CaNd$_{2}$Te$_{4}$ (space group No. 122), (100) surface; r²SCAN+rVV10 (remark: 4f levels left out); electron affinity χ from a semilocal functional 3.21 eV; E$_{vac}$ − E$_{VBM}$ (semilocal DFT) 4.59 eV
CuScSnS$_{3}$ (space group No. 36), (130) surface; r²SCAN+rVV10 (remark: about 0.4 eV less on a face of like energy); electron affinity χ from a semilocal functional 3.44 eV; E$_{vac}$ − E$_{VBM}$ (semilocal DFT) 4.53 eV
Ca$_{3}$Al$_{3}$N$_{5}$ (space group No. 2), (10$\bar{1}$) surface; DFT (r2SCAN); electron affinity χ from a semilocal functional 0.14 eV; E$_{vac}$ − E$_{VBM}$ (semilocal DFT) 3.33 eV
MgHgO2 (space group R-3m), (01-12) surface; r²SCAN+rVV10; electron affinity χ from a semilocal functional 3.76 eV; E$_{vac}$ − E$_{VBM}$ (semilocal DFT) 6.08 eV